* hydroxylated (101) face of α-cristobalite SiO2 with 4.9 OH nm⁻² present as single silanols, band of the O-H stretch of hydrogen-bonded OH bonded to Hf and Si (one mode per cell) at the reacting site before the step O-HfCl3* + NH3 → O-HfCl2(NH2)* + HCl (earlier: HfCl4 binds at O-H and loses Cl as HCl), cell area 1.6 nm²: r2SCAN+rVV10 (remark: such values missed their lab check in r2SCAN+rVV10) harmonic normal-mode frequency 3537 cm⁻¹, harmonic frequency ω of the deuterated analog (D for H) 2576 cm⁻¹
* diamond cubic Si, N_i–Sb_Si pair, charge 0, Cs symmetry, local vibrational mode: the 3rd highest of 3, mostly of atoms other than the defect's N: RPBE at r2SCAN's lattice harmonic vibrational frequency (64-site supercell, single k-point) 562 cm⁻¹
* β-Si3N4(0001) functionalized with NH2 at 6.0/nm² and NH at 6.0/nm², band of the symmetric N-C stretch of CH3 bonded to N (mixed with the rock of CH3 bonded to N; 2 modes per cell) at the reacting site after the step N-H* + SiMe2(NMe2)2 → N-SiMe(NMe2)2* + CH4, cell area 1.5 nm²: r2SCAN+rVV10 (remark: such values missed their lab check in r2SCAN+rVV10; the product may have lower forms) harmonic freq. (intensity-weighted avg.) 997 cm⁻¹, harmonic frequency ω of the deuterated analog (D for H) 848 cm⁻¹